Relaxed structures from a DFT study of these cases:
- HfCl4 adsorbed on a full inhibitor layer of bis(dimethylamino)dimethylsilane (bound by SiMe2(NMe2)2 + H* → SiC4H12N* + C2H7N; 2.0 per nm²) on amorphous MoO3 with 4.1 OH per nm² (a model of molybdenum's native oxide)
- the reaction O-H* + HfCl4 → O-HfCl3* + HCl at a full inhibitor layer of bis(dimethylamino)dimethylsilane (bound by SiMe2(NMe2)2 + H* → SiC4H12N* + C2H7N; 2.0 per nm²) on amorphous MoO3 with 4.1 OH per nm² (a model of molybdenum's native oxide)
- the reaction O-[C4H12NSi]* + HfCl4 → O-HfCl3* + [C4H12NSi]Cl at a full inhibitor layer of bis(dimethylamino)dimethylsilane (bound by SiMe2(NMe2)2 + H* → SiC4H12N* + C2H7N; 2.0 per nm²) on amorphous MoO3 with 4.1 OH per nm² (a model of molybdenum's native oxide)
- HfCl4 adsorbed on a full inhibitor layer of bis(dimethylamino)dimethylsilane (bound by SiMe2(NMe2)2 + H* → SiC4H12N* + C2H7N; 2.0 per nm²), less one molecule per cell, on amorphous MoO3 with 4.1 OH per nm² (a model of molybdenum's native oxide)
- the reaction O-H* + HfCl4 → O-HfCl3* + HCl at a full inhibitor layer of bis(dimethylamino)dimethylsilane (bound by SiMe2(NMe2)2 + H* → SiC4H12N* + C2H7N; 2.0 per nm²), less one molecule per cell, on amorphous MoO3 with 4.1 OH per nm² (a model of molybdenum's native oxide)
- the reaction O-[C4H12NSi]* + HfCl4 → O-HfCl3* + [C4H12NSi]Cl at a full inhibitor layer of bis(dimethylamino)dimethylsilane (bound by SiMe2(NMe2)2 + H* → SiC4H12N* + C2H7N; 2.0 per nm²), less one molecule per cell, on amorphous MoO3 with 4.1 OH per nm² (a model of molybdenum's native oxide)

They can include metastable forms and reference structures, such as a clean host or a free molecule. Learned potentials proposed many of the starting structures, and made any amorphous part.

A slab (C12Cl4H39HfMo24N3O75Si3), relaxed in r2SCAN+rVV10 with the first 43 atoms held:
161
Lattice="13 0 0 -6.5 11.2583 0 0 0 30" pbc="T T F"
O -2.151 4.494 6
O -0.95 9.185 7.229
O 8.567 1.091 7.396
Mo -2.117 4.834 7.626
O -1.539 6.527 7.747
O 6.435 5.624 7.984
O 9.152 5.327 8.115
O -0.499 4.087 8.322
O 10.257 3.019 8.43
O 5.813 8.746 8.506
O 2.169 2.164 8.592
O 3.189 4.625 8.637
Mo -1.074 8.255 8.609
O 0.763 7.199 8.722
Mo 8.963 1.84 8.828
O 2.924 8.847 8.979
O 7.749 3.328 9.081
Mo 7.602 5.463 9.164
O -2.623 8.65 9.317
O 4.824 2.537 9.488
Mo 2.947 3.269 9.6
O 0.022 9.267 9.84
O 9.829 0.616 9.915
O -0.38 1.605 9.937
O 7.693 7.056 9.885
Mo 1.635 8.255 9.87
Mo -0.291 3.282 9.985
O -5.095 9.765 10.029
O 7.378 1.193 10.089
Mo 6.277 8.704 10.109
O -2.503 11.09 10.23
Mo 6.331 2.698 10.397
O 1.331 3.843 10.587
O 6.424 4.612 10.554
O -1.199 6.78 10.633
O 5.244 7.024 10.683
O 5.21 9.742 10.908
Mo -3.538 9.984 10.949
O 9.081 5.018 10.977
O -1.529 3.874 11.064
O 2.178 7.141 11.236
O 3.85 4.557 11.278
O 2.118 9.838 11.312
O 3.014 2.051 11.459
Mo 9.018 0.257 11.623
O 9.043 2.459 11.733
Mo 4.898 5.77 11.878
O -2.676 8.612 11.999
O 5.975 2.444 12.057
Mo 9.642 4.052 12.312
Mo -1.506 7.226 12.257
O 7.275 8.279 12.327
O -4.087 10.895 12.353
O 10.318 0.209 12.666
O 0.158 7.722 12.792
O 7.523 0.486 12.851
O -2.148 5.746 12.936
O 6.166 5.113 12.991
Mo 2.711 1.696 13.138
O 0.829 2.042 13.088
O 3.941 6.695 13.083
Mo 1.982 7.112 13.208
O 11.045 3.109 13.521
O 4.576 0.748 13.607
O 8.565 4.436 13.634
O 3.305 3.071 13.898
O 1.553 5.636 13.887
Mo 6.288 1.173 13.988
Mo 7.162 8.397 14.058
Mo -0.558 2.335 14.321
O 2.233 8.285 14.437
O -1.876 7.926 14.503
O 5.858 9.5 14.472
O 6.631 2.86 14.63
O 6.888 6.771 14.739
Mo 6.637 4.764 14.836
O -4.338 8.941 14.846
O 2.178 0.696 14.892
H -2.223 10.693 14.944
H 2.908 9.656 14.98
O 11.954 0.85 15.111
O 3.377 10.458 15.339
O 6.57 0.253 15.364
O 5.078 4.856 15.417
O 0.011 3.366 15.523
O -2.446 10.347 15.83
Mo -2.585 8.278 16.024
H 0.423 5.84 16.126
Mo 4.963 10.319 16.243
O 7.617 4.906 16.376
H 1.813 6.912 16.438
Mo -4.318 11.05 16.434
O -3.486 6.802 16.501
O -6.034 10.607 16.658
C 1.205 6.105 16.847
O 4.879 8.741 16.799
H 1.517 9.274 16.754
H 1.838 5.221 16.96
O -1.197 8.24 17.158
H 5.976 3.214 17.298
H 4.431 5.401 17.378
O -3.812 9.32 17.419
O 2.527 0.942 17.611
H 4.93 1.811 17.597
H -4.607 8.839 17.722
O 11.125 0.002 17.75
O 7.266 7.457 17.785
C 1.298 9.345 17.819
Mo 8.184 6.037 17.87
C 5.706 2.455 18.03
H 0.931 10.356 18.007
N 0.641 6.487 18.134
H 6.6 1.843 18.213
H -0.815 4.94 18.218
H 4.85 6.821 18.333
Si 0.052 8.079 18.321
Cl 9.46 3.485 18.354
C 4.471 5.799 18.391
H 2.232 9.207 18.369
H 0.479 1.696 18.649
C 0.007 5.369 18.809
H 3.442 5.846 18.762
H -0.999 2.611 18.964
H 0.741 4.571 18.969
O -3.567 6.262 19.117
O 7.11 5.108 19.202
C -0.373 1.793 19.324
N 5.233 3.072 19.252
Si 11.614 0.252 19.376
Si 5.459 4.745 19.542
H 9.285 0.974 19.711
H 3.949 1.527 19.829
H -0.385 5.671 19.777
H -5.008 9.39 19.84
H -5.086 11.162 19.837
H 6.02 8.096 19.893
N 6.047 10.192 19.932
C -0.755 8.359 19.958
H 4.425 8.847 20
H -1.096 9.395 20.023
H -1.624 7.713 20.095
C 4.792 2.103 20.232
C -5.538 10.26 20.247
C 9.995 0.359 20.265
H -0.005 2.063 20.316
C 5.46 8.928 20.335
H 3.045 10.635 20.42
H 5.597 1.4 20.483
Hf 8.99 4.677 20.526
H -0.061 8.182 20.782
H 10.137 0.819 21.245
H 4.474 2.591 21.151
C 5.062 5.179 21.295
H -5.371 10.249 21.332
H 5.485 8.801 21.426
Cl 7.815 2.887 21.506
Cl -1.918 4.289 21.497
H 3.997 4.999 21.464
H 5.248 6.242 21.46
Cl 8.26 6.439 21.927
H 5.635 4.621 22.033

A slab (C12Cl4H39HfMo24N3O75Si3), relaxed in r2SCAN+rVV10 with the first 43 atoms held:
161
Lattice="13 0 0 -6.5 11.2583 0 0 0 30" pbc="T T F"
O -2.151 4.494 6
O -0.95 9.185 7.229
O 8.567 1.091 7.396
Mo -2.117 4.834 7.626
O -1.539 6.527 7.747
O 6.435 5.624 7.984
O 9.152 5.327 8.115
O -0.499 4.087 8.322
O 10.257 3.019 8.43
O 5.813 8.746 8.506
O 2.169 2.164 8.592
O 3.189 4.625 8.637
Mo -1.074 8.255 8.609
O 0.763 7.199 8.722
Mo 8.963 1.84 8.828
O 2.924 8.847 8.979
O 7.749 3.328 9.081
Mo 7.602 5.463 9.164
O -2.623 8.65 9.317
O 4.824 2.537 9.488
Mo 2.947 3.269 9.6
O 0.022 9.267 9.84
O 9.829 0.616 9.915
O -0.38 1.605 9.937
O 7.693 7.056 9.885
Mo 1.635 8.255 9.87
Mo -0.291 3.282 9.985
O -5.095 9.765 10.029
O 7.378 1.193 10.089
Mo 6.277 8.704 10.109
O -2.503 11.09 10.23
Mo 6.331 2.698 10.397
O 1.331 3.843 10.587
O 6.424 4.612 10.554
O -1.199 6.78 10.633
O 5.244 7.024 10.683
O 5.21 9.742 10.908
Mo -3.538 9.984 10.949
O 9.081 5.018 10.977
O -1.529 3.874 11.064
O 2.178 7.141 11.236
O 3.85 4.557 11.278
O 2.118 9.838 11.312
O 3.018 2.053 11.463
Mo 9.02 0.257 11.622
O 9.047 2.457 11.727
Mo 4.901 5.767 11.878
O -2.674 8.615 12.003
O 5.974 2.441 12.057
Mo 9.643 4.05 12.31
Mo -1.505 7.228 12.257
O 7.272 8.291 12.329
O -4.088 10.896 12.352
O 10.321 0.209 12.663
O 7.525 0.49 12.849
O 0.157 7.718 12.795
O -2.155 5.753 12.939
O 6.165 5.109 12.991
Mo 2.715 1.694 13.142
O 0.835 2.046 13.086
O 3.943 6.695 13.083
Mo 1.986 7.108 13.203
O 11.05 3.115 13.52
O 4.572 0.738 13.606
O 8.564 4.424 13.633
O 3.314 3.066 13.905
O 1.555 5.632 13.881
Mo 6.283 1.167 13.984
Mo 7.166 8.393 14.062
Mo -0.557 2.328 14.314
O 2.231 8.285 14.43
O -1.875 7.939 14.526
O 5.839 9.457 14.5
O 6.61 2.855 14.633
O 6.937 6.754 14.729
Mo 6.647 4.758 14.841
O -4.34 8.961 14.847
O 2.175 0.703 14.904
H 2.889 9.655 14.971
H -2.223 10.695 14.982
O 11.949 0.832 15.077
O 3.36 10.462 15.32
O 6.569 0.242 15.357
O 5.093 4.896 15.422
O 0.009 3.339 15.535
O -2.455 10.351 15.865
Mo -2.601 8.279 16.042
H 0.307 5.833 16.095
Mo 4.937 10.33 16.241
H 1.685 6.942 16.316
O 7.634 4.874 16.377
Mo -4.338 11.055 16.446
O -3.511 6.802 16.493
H 1.381 9.314 16.673
O -6.057 10.61 16.658
H 1.797 5.247 16.813
C 1.133 6.114 16.759
O 4.826 8.771 16.844
H 5.476 3.135 17.066
O -1.236 8.221 17.204
O -3.847 9.318 17.429
H 4.019 4.916 17.494
O 2.496 0.939 17.633
H 5.056 1.51 17.612
O 11.094 0.058 17.72
H 6.735 2.081 17.74
O 7.187 7.431 17.703
H -4.647 8.843 17.719
C 5.682 2.383 17.827
H 4.883 6.413 17.843
C 1.266 9.335 17.757
Mo 8.149 6.049 17.861
H 0.929 10.34 18.025
N 0.661 6.47 18.088
H 2.247 9.166 18.205
H -0.738 4.882 18.306
C 4.398 5.546 18.297
Si 0.06 8.051 18.312
Cl 9.55 3.606 18.433
C 0.131 5.327 18.811
H 0.435 1.614 18.87
H 0.901 4.55 18.877
H 3.53 5.918 18.851
N 5.368 2.903 19.144
O -3.649 6.392 19.131
H -1.023 2.556 19.191
O 7.094 5.102 19.182
Si 11.49 0.181 19.387
C -0.447 1.686 19.51
Si 5.469 4.584 19.467
H 9.217 1.057 19.687
H 5.671 7.972 19.656
H -0.161 5.608 19.819
H -5.266 9.148 19.773
H 4.392 1.201 19.853
H 4.137 8.806 19.916
N 5.837 10.051 19.904
H -5.243 10.92 19.86
C -0.667 8.308 19.989
C 5.223 1.859 20.137
H -1.041 9.331 20.074
H 2.78 10.611 20.144
C 9.824 0.298 20.183
H 6.132 1.249 20.215
H -1.502 7.631 20.174
C 5.189 8.789 20.206
C -5.747 10.025 20.222
H -0.118 1.857 20.538
Hf 8.995 4.834 20.572
H 0.077 8.156 20.774
H 5.018 2.277 21.12
H 9.925 0.585 21.232
C 5.02 4.954 21.221
H 5.252 8.556 21.277
H -5.583 9.946 21.305
H 3.987 4.632 21.384
H 5.062 6.032 21.386
Cl 7.975 2.975 21.594
Cl -1.902 4.666 21.573
Cl 8.067 6.548 21.909
H 5.659 4.479 21.963

A slab (C12H39Mo24N3O75Si3), relaxed in r2SCAN+rVV10 with the first 43 atoms held:
156
Lattice="13 0 0 -6.5 11.2583 0 0 0 30" pbc="T T F"
O -2.151 4.494 6
O -0.95 9.185 7.229
O 8.567 1.091 7.396
Mo -2.117 4.834 7.626
O -1.539 6.527 7.747
O 6.435 5.624 7.984
O 9.152 5.327 8.115
O -0.499 4.087 8.322
O 10.257 3.019 8.43
O 5.813 8.746 8.506
O 2.169 2.164 8.592
O 3.189 4.625 8.637
Mo -1.074 8.255 8.609
O 0.763 7.199 8.722
Mo 8.963 1.84 8.828
O 2.924 8.847 8.979
O 7.749 3.328 9.081
Mo 7.602 5.463 9.164
O -2.623 8.65 9.317
O 4.824 2.537 9.488
Mo 2.947 3.269 9.6
O 0.022 9.267 9.84
O 9.829 0.616 9.915
O -0.38 1.605 9.937
O 7.693 7.056 9.885
Mo 1.635 8.255 9.87
Mo -0.291 3.282 9.985
O -5.095 9.765 10.029
O 7.378 1.193 10.089
Mo 6.277 8.704 10.109
O -2.503 11.09 10.23
Mo 6.331 2.698 10.397
O 1.331 3.843 10.587
O 6.424 4.612 10.554
O -1.199 6.78 10.633
O 5.244 7.024 10.683
O 5.21 9.742 10.908
Mo -3.538 9.984 10.949
O 9.081 5.018 10.977
O -1.529 3.874 11.064
O 2.178 7.141 11.236
O 3.85 4.557 11.278
O 2.118 9.838 11.312
O 3.041 2.059 11.443
Mo 9.016 0.254 11.613
O 9.07 2.45 11.696
Mo 4.912 5.754 11.886
O -2.703 8.599 11.977
O 5.982 2.442 12.059
Mo 9.665 4.035 12.283
Mo -1.508 7.235 12.257
O 7.208 8.284 12.328
O -4.084 10.915 12.344
O 10.322 0.208 12.643
O 7.527 0.498 12.848
O 0.165 7.701 12.789
O -2.157 5.766 12.947
O 0.858 2.136 13.008
Mo 2.73 1.724 13.126
O 6.096 5.079 13.079
O 3.914 6.666 13.081
Mo 1.956 7.007 13.205
O 11.066 3.125 13.525
O 4.566 0.75 13.61
O 8.567 4.384 13.591
O 1.483 5.498 13.777
O 3.351 3.092 13.88
Mo 6.287 1.159 13.99
Mo 7.143 8.366 14.063
Mo -0.544 2.264 14.24
O -1.879 8.083 14.433
O 2.168 8.08 14.535
O 5.729 9.279 14.576
O 6.629 2.831 14.663
O 7.084 6.718 14.731
O 11.951 0.679 14.773
O -4.401 9.081 14.775
O 2.092 0.784 14.863
Mo 6.787 4.726 14.893
H 2.826 9.454 14.929
H -2.311 10.848 14.92
O 3.296 10.297 15.196
O 6.57 0.214 15.349
O -0.04 3.099 15.618
O 5.348 4.917 15.722
O -2.536 10.483 15.801
Mo -2.622 8.418 15.95
Mo 4.849 10.382 16.148
O 8.005 4.812 16.231
H 1.059 6.625 16.278
O -3.524 6.959 16.337
H -0.314 5.5 16.351
Mo -4.431 11.121 16.408
O -6.161 10.693 16.601
C 0.576 5.858 16.885
H 1.771 8.726 16.872
H 1.264 5.013 16.968
H 3.571 3.756 17.119
O -1.259 8.366 17.124
O 4.768 9 17.093
O 10.888 0.436 17.317
H 3.755 6.218 17.251
O -3.889 9.411 17.365
O 2.382 1.002 17.598
H 10.103 3.265 17.683
H -4.627 8.846 17.703
H 1.069 10.13 17.668
Mo 8.248 6.007 17.833
C 1.354 9.085 17.813
O 7.439 7.512 18.006
H 8.684 2.339 18.167
C 3.585 3.72 18.215
N 0.239 6.384 18.201
H -0.033 2.298 18.277
C 3.751 6.136 18.344
Si -0.093 8.048 18.313
C 9.675 2.663 18.491
H 4.047 2.781 18.515
H 2.543 3.694 18.558
H 2.148 9.039 18.562
H -1.09 4.811 18.687
H 2.715 6.259 18.686
H 4.346 6.963 18.731
Si 10.817 1.239 18.798
N 4.29 4.857 18.777
O 7.111 4.892 18.756
O -3.368 6.011 18.811
C -0.428 1.731 19.122
C -0.244 5.368 19.11
H 0.225 0.868 19.264
H 0.556 4.65 19.325
H 9.561 3.309 19.363
H 5.992 2.275 19.696
Si 5.714 4.735 19.688
C -0.85 8.511 19.937
H -1.075 9.58 19.946
H 5.425 10.234 19.949
N 10.202 0.186 19.992
H -0.364 2.353 20.018
H -0.573 5.81 20.05
H -1.782 7.967 20.1
H 8.339 1.131 20.196
H 3.919 9.351 20.198
H 1.779 10.625 20.314
H 5.969 7.093 20.4
C 4.45 10.282 20.437
C 5.877 3.051 20.456
C 8.874 0.256 20.562
H -0.175 8.304 20.77
C 5.849 6.134 20.908
H 5.012 2.794 21.07
H 6.766 3.024 21.091
H 6.725 5.993 21.546
H 4.965 6.193 21.545
H 4.611 10.306 21.523
H 8.923 0.325 21.657

A slab (C12Cl4H39HfMo24N3O75Si3), relaxed in r2SCAN+rVV10 with the first 43 atoms held:
161
Lattice="13 0 0 -6.5 11.2583 0 0 0 30" pbc="T T F"
O -2.151 4.494 6
O -0.95 9.185 7.229
O 8.567 1.091 7.396
Mo -2.117 4.834 7.626
O -1.539 6.527 7.747
O 6.435 5.624 7.984
O 9.152 5.327 8.115
O -0.499 4.087 8.322
O 10.257 3.019 8.43
O 5.813 8.746 8.506
O 2.169 2.164 8.592
O 3.189 4.625 8.637
Mo -1.074 8.255 8.609
O 0.763 7.199 8.722
Mo 8.963 1.84 8.828
O 2.924 8.847 8.979
O 7.749 3.328 9.081
Mo 7.602 5.463 9.164
O -2.623 8.65 9.317
O 4.824 2.537 9.488
Mo 2.947 3.269 9.6
O 0.022 9.267 9.84
O 9.829 0.616 9.915
O -0.38 1.605 9.937
O 7.693 7.056 9.885
Mo 1.635 8.255 9.87
Mo -0.291 3.282 9.985
O -5.095 9.765 10.029
O 7.378 1.193 10.089
Mo 6.277 8.704 10.109
O -2.503 11.09 10.23
Mo 6.331 2.698 10.397
O 1.331 3.843 10.587
O 6.424 4.612 10.554
O -1.199 6.78 10.633
O 5.244 7.024 10.683
O 5.21 9.742 10.908
Mo -3.538 9.984 10.949
O 9.081 5.018 10.977
O -1.529 3.874 11.064
O 2.178 7.141 11.236
O 3.85 4.557 11.278
O 2.118 9.838 11.312
O 3.014 2.068 11.448
Mo 8.991 0.263 11.62
O 9.045 2.454 11.689
Mo 4.919 5.75 11.883
O -2.664 8.622 11.999
O 5.981 2.457 12.056
Mo 9.649 4.034 12.289
Mo -1.51 7.221 12.261
O 7.4 8.269 12.348
O -4.096 10.895 12.354
O 10.307 0.233 12.642
O 0.157 7.678 12.797
O 7.501 0.501 12.863
O -2.168 5.747 12.94
O 0.791 1.958 13.034
Mo 2.7 1.703 13.116
O 6.119 5.095 13.064
O 3.928 6.664 13.076
Mo 1.967 6.995 13.178
O 11.038 3.077 13.511
O 4.515 0.83 13.576
O 8.554 4.38 13.6
O 1.517 5.47 13.72
O 3.194 3.102 13.905
Mo 6.23 1.152 13.997
Mo 7.232 8.385 14.068
Mo -0.602 2.203 14.266
O 5.791 9.313 14.364
O -1.862 7.984 14.529
O 2.177 8.084 14.494
O 6.565 2.831 14.668
O 7.095 6.749 14.737
H 2.812 9.431 14.849
O 2.073 0.756 14.944
Mo 6.751 4.724 14.889
O 11.836 0.705 14.986
O -4.36 9.146 14.983
O 3.286 10.274 15.131
O 6.487 0.201 15.358
O -0.026 3.145 15.539
O 5.301 4.971 15.675
H 0.228 5.676 15.848
O -2.493 10.383 16.024
Mo -2.587 8.297 16.055
Mo 4.805 10.184 16.133
O 7.951 4.756 16.247
H 1.678 6.654 16.19
Mo -4.48 10.917 16.313
O -3.562 6.888 16.365
O 6.812 10.482 16.485
H 1.627 4.937 16.609
C 1.039 5.859 16.563
H 1.563 8.841 16.576
O 4.77 8.611 16.702
H 9.166 2.294 16.782
H -1.955 10.692 16.796
H 8.115 0.963 17.247
H 3.837 3.63 17.189
O -1.266 8.178 17.271
H 3.918 6.093 17.452
C 8.764 1.748 17.642
C 1.384 8.987 17.64
O 4.302 11.141 17.565
O 2.31 0.629 17.731
O -3.964 9.292 17.672
H 1.039 10.011 17.78
H -1.018 2.499 17.893
H -0.978 4.725 17.864
Mo 8.287 5.777 17.918
N 0.53 6.194 17.877
H -4.683 8.634 17.879
H 8.153 2.436 18.23
O 7.487 7.275 18.156
Si 0.106 7.802 18.245
H 2.33 8.857 18.172
C 3.832 3.533 18.283
C -0.144 5.067 18.485
C 3.877 5.943 18.537
Si 10.171 1.062 18.642
H 4.333 2.604 18.553
H 2.786 3.447 18.604
H 0.556 4.231 18.588
O -3.219 5.755 18.713
H 2.82 5.979 18.832
Cl -1.526 11.036 18.821
C 11.612 2.184 18.87
O 7.263 4.643 18.928
N 4.471 4.673 18.911
H 4.402 6.774 19.006
H -0.565 1.69 19.388
H -1.676 3.074 19.433
H 7.64 0.148 19.505
H -0.535 5.319 19.469
Hf -3.878 10.638 19.537
Cl 6.771 10.24 19.59
Si 5.866 4.566 19.892
C -0.305 7.91 20.036
N 9.634 0.424 20.119
H 5.994 2.094 20.051
H -1.192 7.331 20.29
C 1.801 11.152 20.331
H -0.479 8.936 20.355
H 1.81 10.06 20.439
H 6.174 6.965 20.482
H 0.543 7.508 20.599
C 6.001 2.934 20.747
Cl 2.581 1.246 20.96
C 6.009 6.03 21.02
Cl -3.397 8.856 20.976
H 11.476 0.649 21.12
H 7.866 0.314 21.245
C 10.498 0.198 21.267
H 6.942 2.899 21.302
H 5.18 2.781 21.45
H 4.149 10.386 21.451
H 5.111 6.141 21.632
H 6.86 5.891 21.691
H 10.045 0.635 22.163

A slab (C12H39Mo24N3O75Si3), relaxed in r2SCAN+rVV10 with the first 43 atoms held:
156
Lattice="13 0 0 -6.5 11.2583 0 0 0 30" pbc="T T F"
O -2.151 4.494 6
O -0.95 9.185 7.229
O 8.567 1.091 7.396
Mo -2.117 4.834 7.626
O -1.539 6.527 7.747
O 6.435 5.624 7.984
O 9.152 5.327 8.115
O -0.499 4.087 8.322
O 10.257 3.019 8.43
O 5.813 8.746 8.506
O 2.169 2.164 8.592
O 3.189 4.625 8.637
Mo -1.074 8.255 8.609
O 0.763 7.199 8.722
Mo 8.963 1.84 8.828
O 2.924 8.847 8.979
O 7.749 3.328 9.081
Mo 7.602 5.463 9.164
O -2.623 8.65 9.317
O 4.824 2.537 9.488
Mo 2.947 3.269 9.6
O 0.022 9.267 9.84
O 9.829 0.616 9.915
O -0.38 1.605 9.937
O 7.693 7.056 9.885
Mo 1.635 8.255 9.87
Mo -0.291 3.282 9.985
O -5.095 9.765 10.029
O 7.378 1.193 10.089
Mo 6.277 8.704 10.109
O -2.503 11.09 10.23
Mo 6.331 2.698 10.397
O 1.331 3.843 10.587
O 6.424 4.612 10.554
O -1.199 6.78 10.633
O 5.244 7.024 10.683
O 5.21 9.742 10.908
Mo -3.538 9.984 10.949
O 9.081 5.018 10.977
O -1.529 3.874 11.064
O 2.178 7.141 11.236
O 3.85 4.557 11.278
O 2.118 9.838 11.312
O 3.01 2.057 11.468
Mo 9.022 0.257 11.621
O 9.063 2.448 11.697
Mo 4.903 5.762 11.884
O -2.688 8.603 11.977
O 5.978 2.444 12.058
Mo 9.653 4.038 12.289
Mo -1.513 7.224 12.259
O 7.307 8.256 12.294
O -4.084 10.899 12.355
O 10.328 0.212 12.656
O 0.159 7.701 12.785
O 7.532 0.508 12.854
O -2.158 5.744 12.937
Mo 2.706 1.699 13.147
O 0.821 2.045 13.092
O 6.101 5.091 13.063
O 3.921 6.685 13.078
Mo 1.959 7.043 13.201
O 11.042 3.096 13.526
O 4.571 0.754 13.616
O 8.553 4.397 13.59
O 1.513 5.536 13.799
O 3.306 3.072 13.908
Mo 6.286 1.181 13.988
Mo 7.195 8.392 14.023
Mo -0.574 2.304 14.322
O -1.877 8.011 14.434
O 5.85 9.459 14.407
O 2.187 8.151 14.497
O 6.596 2.862 14.653
O 6.984 6.773 14.74
O -4.339 9.023 14.797
O 2.141 0.725 14.913
Mo 6.73 4.761 14.887
H 2.907 9.494 14.9
H -2.256 10.784 14.945
O 11.903 0.816 15.083
O 3.395 10.31 15.215
O 6.585 0.255 15.359
O -0.035 3.312 15.563
O 5.29 4.935 15.716
O -2.469 10.419 15.826
Mo -2.576 8.343 15.973
O 7.958 4.833 16.208
H 0.73 5.669 16.173
Mo 4.954 10.217 16.168
O -3.494 6.9 16.392
Mo -4.367 11.052 16.443
H 2.031 6.801 16.612
O -6.092 10.566 16.623
H 9.655 2.66 16.841
O 4.912 8.645 16.75
H 1.723 9.046 16.782
C 1.388 6.003 16.982
O -1.166 8.24 17.087
H 8.4 1.463 17.162
H 2.02 5.147 17.243
O -3.789 9.351 17.401
O 2.408 0.938 17.639
C 9.139 2.115 17.636
O 4.428 11.175 17.62
H 0.903 10.269 17.735
H 4.156 4.164 17.835
H -4.505 8.786 17.792
C 1.339 9.268 17.777
Mo 8.269 5.93 17.856
H -0.574 2.398 18.149
H -0.785 4.863 18.055
N 0.634 6.435 18.154
O 7.607 7.481 18.19
H 8.608 2.844 18.252
Si 0.053 8.032 18.257
H 2.181 9.283 18.474
Si 10.37 1.146 18.624
H 4.824 2.733 18.603
O 7.006 4.875 18.695
C 4.415 3.728 18.801
C -0.081 5.325 18.758
O 9.65 5.679 18.804
H 3.386 6.196 18.814
H 4.161 7.782 18.885
C -1.086 2.067 19.057
H 0.633 4.552 19.064
H 3.497 3.594 19.377
C 3.889 6.898 19.475
H 7.668 1.038 19.572
H -0.384 1.446 19.618
H -0.642 5.647 19.635
H -1.321 2.948 19.658
Si 5.666 4.75 19.703
C -0.799 8.355 19.87
H -1.129 9.396 19.906
N 9.632 0.423 19.983
H -1.683 7.724 19.979
N 5.056 6.296 20.089
H 3.165 7.207 20.243
C 8.221 0.439 20.296
H 1.296 10.684 20.288
H 6.047 8.126 20.423
H 4.948 10.811 20.587
H -0.137 8.177 20.72
H 3.53 9.787 20.83
C 3.894 10.823 20.869
H 6.719 2.921 20.96
C 5.761 7.215 20.961
C 6.343 3.912 21.221
H 8.046 0.861 21.294
H 6.672 6.762 21.354
H 7.172 4.466 21.664
H 5.132 7.506 21.814
H 3.825 11.163 21.91
H 5.569 3.792 21.981
